According to transition-state theory on r2SCAN+rVV10, the reaction N-H* + SiH2Me2 → N-SiHMe2* + H2 (first ligand exchange) on β-Si3N4(0001) (NH2: 6.0/nm², NH: 6.0/nm²) (computational cell spanning 1.50 nm^2) (remark: this method missed its lab check on barriers) has a log10(k/s⁻¹) from the adsorbed state at 300 °C of -0.5 and a log10(k/s⁻¹) from the adsorbed state at 400 °C of 1.4. According to transition-state theory on HSE06-D3(BJ)//r2SCAN+rVV10 with a ωB97M-V cluster correction, the etch step (*O)2SiF2 + Cl(g) → (*O)SiClF2 + *O• (Cl• breaking the Si-O back bond, from the Si side) on α-quartz SiO2(0001) with 9.7 F per nm² (1.44 nm² cell) (remark: r2SCAN+rVV10 missed its lab check on barriers; semilocal DFT tends to lower or remove radicals' barriers) has a log10(k/s⁻¹) from the adsorbed state at 25 °C of -16.8 and a log10(k/s⁻¹) from the adsorbed state at 250 °C of -4.3. According to transition-state theory on rev-vdW-DF2//r2SCAN+rVV10, the reaction GeH3SiH3(g) → GeH2SiH3* + H* (dissociative adsorption) at the two atoms of one dimer (bare Si and bare Si) on otherwise Cl-terminated Si(001)-(2×1) (computational cell spanning 2.36 nm^2) (remark: r2SCAN+rVV10 missed its lab check on barriers) has a log10(k/s⁻¹) from the adsorbed state at 800 °C of 10.9 and a log10(k/s⁻¹) from the adsorbed state at 1000 °C of 11.1. At the transition-state theory on RPBE//r2SCAN+rVV10 level, the reaction SiH2Cl* → SiH2* + Cl* (decomposition of an adsorbed fragment; the group's Cl moves to a surface Ge atom that is three or more bonds from its site, and its Si atom bonds to a surface Ge atom that is two bonds from its site) at the two atoms of one dimer (Ge-SiH2Cl and Ge-Cl) on otherwise clean germanium(001)-2×1, strained by −1.5% in-plane (2.48 nm² simulation cell) (remark: r2SCAN+rVV10 missed its lab check on barriers; a state with two lone dangling bonds may have a lower, spin-polarized form; the reference surface relaxed to a lower form) shows a log₁₀ of the first-order rate constant for barrier crossing at 300 °C, in s⁻¹ of 1.9, a log₁₀ of the first-order rate constant for barrier crossing at 400 °C, in s⁻¹ of 3.5 and a log₁₀ of the first-order rate constant for barrier crossing at 500 °C, in s⁻¹ of 4.7.